Simulation summary

IrSn4 [No. 125]
functional: DFT (PBEsol)
E_form: -0.24 eV/atom